formula & space group & functional & result \\
\hline
Y4InAlO & Cmcm & DFT (r2SCAN) & EFG V$_{zz}$ (In) -2.92 ×10²¹ V/m²; EFG asymmetry (In) 0.24; In NQCC (absolute value) 54.5 MHz; maximum indium nuclear quadrupole resonance (NQR) frequency 9.05 MHz; EFG V$_{zz}$ (Al) -0.74 ×10²¹ V/m²; EFG asymmetry (Al) 0.22 \\
NbNi$_8$RhAl$_2$ & P4/mmm & DFT (r2SCAN) & closest Ni–Al contact distance 2.48 Å; distance between nearest nickel atoms 2.48 Å; closest Nb–Rh contact distance 2.56 Å \\
CsPdGaF$_6$ & P312 & DFT (r2SCAN) & Ga NQCC (absolute value) 2.64 MHz; maximum gallium nuclear quadrupole resonance (NQR) frequency 1.32 MHz; EFG V$_{zz}$ (F) -8.25 ×10²¹ V/m²; EFG asymmetry (F) 0.89 \\
Tl3PaGe2Te6 & C2/m & r2SCAN+rVV10 & number of electrons in occupied 4s states per Ge atom 1.9; normalized first moment of the occupied Ge 4s projected density of states about the VBM -6.96 eV; number of electrons in occupied 4p states per Ge atom 2.0; number of electrons in occupied 5s states per Te atom 1.7; normalized first moment of the occupied Te 5s projected density of states about the VBM -10.80 eV; number of electrons in occupied 5p states per Te atom 4.2 \\